Computed values

r2SCAN+rVV10 predicts that a top Ti atom (originally bonded to 5 O) carrying 4 CH3COO (the surface has 4 H on its O atoms) on pristine anatase TiO2(101) (1.55 nm² slab cell) (remark: a state may be metastable) has a Bader charge of the Ti atom of 2.32 e, a total Bader charge of the ligands of -2.67 e, an outward displacement of the Ti atom of 2.63 Å, a length of the Ti atom's shortest bond to the surface of 1.66 Å and a number of the Ti atom's remaining bonds to the surface of 1.

r²SCAN gives a Ti dopant on a C site (TiC) in silicon carbodiimide nitride (Si2CN4) (space group Aea2) a Bader charge of the Ti atom (defect charge +2) of 2.03 e, a Bader charge of the Ti atom (defect charge +1) of 1.98 e, a Bader charge of the Ti atom (defect charge 0) of 1.94 e, a Bader charge of the Ti atom (defect charge -1) of 1.94 e, a Bader charge of the Ti atom (defect charge -2) of 1.91 e and a Bader charge of the Ti atom (defect charge -3) of 1.67 e.